Calculated properties

Q: What does PW91 give for ZrPtGe [F-43m, no. 216]?
A: The lowest optical phonon at the zone centre (negative if imaginary) is 169.3 cm⁻¹, the mean electronic relative permittivity is 17.94, the long-wavelength refractive index (mean over directions) is 4.236 and the birefringence (extraordinary less ordinary index) is 0.000.

Task: estimate the GGA-PBE result for InGa3N2As2 [Pm].
Answer: shortest distance from As to its first shell of neighbours 2.388 Å and longest distance from As to its first shell of neighbours 2.665 Å

Q: What does r²SCAN give for Sc3GaH12 [R-3m, no. 166]?
A: The shear modulus (Hill average) is 15.09 GPa, the Young's modulus (Hill average) is 38.34 GPa, the elastic constant C11 is 55.45 GPa, the elastic constant C12 is 18.15 GPa and the elastic constant C13 is 8.35 GPa.

Task: estimate the PET-OMat-S (machine-learned potential) result for Ga4N3As [Pmm2] (+1.5% shear strain between [010] and [100]).
Answer: energy relative to the unstrained cell 0.547 meV/atom and shear stress 0.795 GPa